Computed values

CoSi4Ti [R-3m, no. 166], point defect Ge_Si (6-fold site), 1 out of 16; optPBE-vdW (remark: doubtful: it includes the strain energy of another functional's geometry); substitution energy E_sub: 0.53 eV
SrAuAs [P63/mmc], S substituting for As, 1 in 8; PET-OMat-S (machine-learned potential); substitution energy E_sub: -0.18 eV